According to DFT-r2SCAN, Na3GaF6 [P21/c] has a frequency of the highest phonon mode of 565 cm-1, a highest LO phonon frequency at Γ of 565 cm-1, an average phonon wavenumber of 258 cm-1, a T_D derived from the average phonon frequency of 495 K, a largest frequency gap in the phonon band structure of 33 cm-1 and a zero-point energy of 48.0 meV per atom.